Simulation summary

an extra Y atom in amorphous Ta3N5, charge +3, mean over cells | r2SCAN (remark: a learned potential made the glass) | Y Bader charge, initial configuration of migration 2.16 e | total magnetization at the starting point of the migration path 0.0 μ_B | first-neighbor distance of Y at the starting point of the migration path 2.25 angstrom | elastic strain energy of the glass network at the start of migration 1.99 eV
Re [#194], vacancy-mediated migration of yttrium, occupying the Re lattice site, associated with a missing Re atom | r2SCAN | Bader charge on Y in the most stable configuration 1.35 e | local magnetic moment on Y in the most stable configuration 0 μ_B | ground-state relaxation volume 3.5 Å3 | d_min(Y-Re) in the lowest-energy configuration 2.64 angstrom